Computed values

Formula	Symmetry	System	Theory	Frequency of the lowest Γ-point optical mode (negative values denote imaginary frequencies) [cm⁻¹]
zinc-blende Si0.5Ge0.5	-	+1.5% uniaxial strain along [110]	WC	402.8
Ru4Al3In9	P1	+1.2% biaxial strain in the (001) plane	SevenNet-l3i5 (machine-learned potential)	32.61